Calculated properties

| formula | space group | theory | remark | enthalpy of formation [eV per atom] | measured |
|---|---|---|---|---|---|
| tetragonal tantalum disulfide | P42/mnm, no. 136 | r2SCAN | doubtful: it includes the strain energy of another functional's geometry | -1.04 | TaS2 (hexagonal): formation enthalpy -354 kJ/mol, or -1.223 eV/atom (298 K) |
| hexagonal platinum(II) oxide | P63mc, no. 186 | MACE-MPA-0 (machine-learned potential) | - | 0.05 | PtO (P42/mmc): formation enthalpy -71.2 kJ/mol (298 K) |
| CaLaPt2Ni6B2 | P6/mmm | vdW-DF | doubtful: it includes the strain energy of another functional's geometry | -0.53 | - |
| HgPbSe2 | P-4m2 | vdW-DF-cx | - | -0.15 | - |